First-principles data

Calculations on rhombohedral Be2 Mg3 Se2 Te3 in R3m (-1% biaxial strain in the (0001) plane) with SCAN+rVV10 yield an orientationally averaged effective hole mass (harmonic average) of 0.473 m0, an E(ε) − E(0) of 1.546 meV/atom and a mean in-plane stress σ∥ (positive = tensile) of -0.941 GPa.
Calculations on Sc2Zr3Co2 in C2/m (at 1.5 GPa) with N12 yield a density of states within about 0.2 eV of the Fermi energy of 1.213 states/eV per atom.